Crystal & System & Theory & Remark & Estimated final outward KE of ejected Si following a recoil of 33.18 eV [eV] & Estimated final outward KE of ejected Si following a recoil of 35.01 eV [eV] \\
\hline
β-Si₃N₄ (0001) face with 6.0 NH₂ and 6.0 NH per nm², with HCl then added at 0.7 per nm² & recoil ejection of Si(NH3) from the surface, kick along the outward normal to the group Si(NH3) as a whole, which has 3 Si-N bonds to the surface and whose Si lies 2.70 Å below the highest atom, 1.50 nm² cell at 0 K & r2SCAN molecular dynamics & not checked against measurements & 1.34 & 3.32 \\